monoclinic ordered Sn0.2Si0.8C (space group Cm), P_{C} defect (site 3 of 5), 1 out of 15 by MACE-MPA-0 (machine-learned potential) => substitutional energy 1.39 eV
orthorhombic PdNiSi2 (space group Pmn21), (100) surface, 8.5 Å thick film by r2SCAN+rVV10 => work function Φ 4.85 eV